Simulation summary

[r²SCAN+rVV10] pseudomorphic Ti on Nb(110): lower principal misfit strain (positive if stretched) (against its own hcp (0001)) = -8.2 %, higher principal misfit strain (positive if stretched) (against its own hcp (0001)) = 12.5 %, biaxial misfit strain (positive if stretched) (against bcc (110) at the same volume per atom) = 1.3 %
[r²SCAN+rVV10] pseudomorphic iron on gold (111): lower principal misfit strain (positive if stretched) (against its own bcc (110)) = 1.6 %, higher principal misfit strain (positive if stretched) (against its own bcc (110)) = 24.4 %, biaxial misfit strain (positive if stretched) (against fcc (111) at the same volume per atom) = 14.0 %
[r²SCAN+rVV10] pseudomorphic iridium on vanadium (110): lower principal misfit strain (positive if stretched) (against its own fcc (111)) = -10.4 %, higher principal misfit strain (positive if stretched) (against its own fcc (111)) = 9.7 %, biaxial misfit strain (positive if stretched) (against bcc (110) at the same volume per atom) = -2.2 %
[r²SCAN+rVV10] pseudomorphic rhenium on molybdenum (110): lower principal misfit strain (positive if stretched) (against its own hcp (0001)) = -6.7 %, higher principal misfit strain (positive if stretched) (against its own hcp (0001)) = 14.2 %, biaxial misfit strain (positive if stretched) (against bcc (110) at the same volume per atom) = 2.1 %
[r²SCAN+rVV10] pseudomorphic molybdenum on magnesium (0001): lower principal misfit strain (positive if stretched) (against its own bcc (110)) = 1.1 %, higher principal misfit strain (positive if stretched) (against its own bcc (110)) = 23.8 %, biaxial misfit strain (positive if stretched) (against fcc (111) at the same volume per atom) = 13.4 %
[r²SCAN+rVV10] pseudomorphic iron on cobalt (0001): lower principal misfit strain (positive if stretched) (against its own bcc (110)) = -13.7 %, higher principal misfit strain (positive if stretched) (against its own bcc (110)) = 5.7 %, biaxial misfit strain (positive if stretched) (against fcc (111) at the same volume per atom) = -3.1 %